* Ni4Co in I4/m, No. 87, (110)-oriented surface, 11.6-Å-thick slab: DFT (LDA) E_vac − EF 4.8 eV
* IrFe5 in Cmmm, No. 65, (010)-oriented surface, 8.6-Å-thick slab: DFT-r2SCAN (remark: doubtful) electron spin polarization in an energy window around EF -59.34 %